Formula  Functional  Co-Cl distance in the transition state (breaking bond) [Å]  Cl-Si distance in the transition state (forming bond) [Å]  Magnitude of the transition state's imaginary frequency (rigid slab) [cm-1]  Net Bader charge on the adsorbate in the transition state [e]  Zero-point correction to the forward barrier [eV]
*CoCl2 + *SiH3 → *CoCl + *SiH3Cl on the mixed Co/Si-terminated CoSi(100) surface  rev-vdW-DF2  2.72  2.81  140  -0.69  -0.01